Computed values

r2SCAN+rVV10 on r2SCAN geometries gives interstitial K in amorphous Ta₃N₅ (q = +1, EF = Eg/2 above the VBM, average of the lowest-energy sites of all cells) (remark: not checked against measurements; a learned potential made the glass; the glass settled further in some cells) an insertion energy relative to bulk K of -2.46 eV and an E_sol (ref. free K atom) of -3.37 eV.

DFT-r2SCAN predicts that an extra Ir atom in amorphous Y2O3 (charge +2, Fermi level at mid-gap, mean over cells' lowest sites) (remark: not checked against measurements; a learned potential made the glass; the glass settled further in some cells) has an insertion energy relative to bulk Ir of 1.99 eV and an E_sol (ref. free Ir atom) of -5.11 eV.

RPBE on r2SCAN geometries predicts that nitrogen-site cadmium (CdN) in TaN (tantalum nitride) [P6̄m2, hexagonal] (chemical potentials bounded by the elemental phases or spontaneous vacancy formation, competing compounds not considered) (remark: not checked against measurements; a structure wasn't relaxed in its final electronic state; may not be converged with the cell's size) has a solution energy of Cd under Ta-rich conditions, relative to bulk Cd of 10.88 eV and a solution energy of Cd under N-rich conditions, relative to bulk Cd of 12.77 eV.

PBEsol on rescaled r2SCAN geometries predicts that Cl bound to the Si vacancy in Pd₂Si (palladium silicide) [P6̄2m, hexagonal] (the lowest of the inequivalent Si sites, Cl coordinated by 9 Pd, vacancy formation included, Cl supplied by HCl releasing H₂, removed Si to the pure element) (remark: not checked against measurements) has a dissolution energy neglecting zero-point vibrations of 3.62 eV and a heat of solution with the ZPE correction calculated in r2SCAN of 3.60 eV.

DFT-r2SCAN predicts that tantalum-site chromium (CrTa) in Ta₄N₃ [I4/mmm, tetragonal] (ordered-vacancy NaCl-type structure, most stable of the symmetry-inequivalent sites) (remark: not checked against measurements; the ideal crystal is unstable in this method) has a solution energy of Cr relative to bulk Cr and bulk Ta of 0.95 eV.

HSE06 on r2SCAN geometries gives interstitial Mo in amorphous Na₂Si₂O₅ (q = +1, EF = Eg/2 above the VBM, average of the lowest-energy sites of all cells) (remark: not checked against measurements; a learned potential made the glass) an E_sol (ref. free Mo atom) of -2.78 eV.

RPBE on r2SCAN geometries predicts that silicon-site beryllium (BeSi) in Ni₃Si (trinickel silicide) [Pm3̄m, cubic] (chemical potentials bounded by the elemental phases or spontaneous vacancy formation, competing compounds not considered) (remark: not checked against measurements) has a solution energy of Be under Ni-rich conditions, relative to bulk Be of -0.63 eV and a solution energy of Be under Si-rich conditions, relative to bulk Be of 1.08 eV.

PBEsol on r2SCAN geometries gives interstitial Hf in amorphous Ni₅₀Ta₅₀ (atom relaxed after insertion at the largest voids, unweighted mean over sites) (remark: not checked against measurements; a learned potential made the glass) an insertion energy relative to bulk Hf of 0.32 eV.

optB86b-vdW on r2SCAN geometries predicts that W on Ni's site in NiSi2 [Fm-3m] (remark: not checked against measurements) has a solution energy of W relative to bulk W and bulk Ni of 2.12 eV.

DD-PBE0 on r2SCAN geometries gives an extra Ir atom in hydrogenated amorphous silicon carbide (SiC:H) with 42% H (charge -1, Fermi level at mid-gap, mean over cells' lowest sites) (remark: not checked against measurements; the glass is a bond-switching model) an E_sol (ref. free Ir atom) of -5.79 eV.

PBEsol on r2SCAN geometries gives interstitial V in TiSi2 [Fddd] (remark: not checked against measurements) a heat of solution of V from bulk vanadium of 2.74 eV.

DFT-r2SCAN gives bromine in an interstitial position (Brᵢ) in Pt (platinum) [Fm3̄m, cubic] (ground-state configuration, Br adjacent to 4 Pt, Br₂ gas as the Br reservoir) (remark: not checked against measurements; run without spin, though r2SCAN would give the crystal moments; the small cell strains the interstitial, raising its energy) a dissolution energy neglecting zero-point vibrations of 6.74 eV and a zero-point-corrected energy of solution ΔE_sol of 6.78 eV.

DFT-r2SCAN gives interstitial Zn in amorphous La₂Si₂O₇ (q = +2, EF = Eg/2 above the VBM, average of the lowest-energy sites of all cells) (remark: not checked against measurements; a learned potential made the glass) an insertion energy relative to bulk Zn of -0.66 eV and an E_sol (ref. free Zn atom) of -2.14 eV.

PBEsol on rescaled r2SCAN geometries predicts that F bound to the Ti vacancy in Ti₂AlN [P6₃/mmc, hexagonal] (F adjacent to 1 Al and 2 Ti, including the cost of creating the Ti vacancy, relative to gas-phase F₂ and pure titanium) (remark: not checked against measurements) has a dissolution energy neglecting zero-point vibrations of 0.47 eV and a heat of solution with the ZPE correction calculated in r2SCAN of 0.50 eV.

PBEsol on r2SCAN geometries predicts that an interstitial Rh in organosilicate glass (SiCOH) where methyl groups number one-third of the Si atoms (q = -1, EF = Eg/2 above the VBM, average of the lowest-energy sites of all cells) (remark: not checked against measurements; the glass is a bond-switching model) has an insertion energy relative to bulk Rh of 4.70 eV and an E_sol (ref. free Rh atom) of -1.98 eV.

DFT-r2SCAN gives interstitial V in amorphous Ta₄₀W₃₅Si₂₅ (atom relaxed after insertion at the largest voids, unweighted mean over sites) (remark: not checked against measurements; a learned potential made the glass; the glass settled further at some sites) an insertion energy relative to bulk V of 0.53 eV.